Computed values

the reaction Ru(cod)(CO)3* → Ru(cod)(CO)2* + CO* on Ru(0001) precovered with 1.3 cod per nm², 1.59 nm² cell, cod: 1,5-cyclooctadiene by harmonic transition-state theory on r²SCAN+rVV10//rev-vdW-DF2 (remark: the same calculation in rev-vdW-DF2 missed its lab check on clean surfaces' barriers; no saddle, as the path falls straight to the products; may be too fast, as any rise to the separated fragments isn't counted) => log10 of the reactive sticking coefficient at 300 °C, neglecting site blocking by the layer 0.0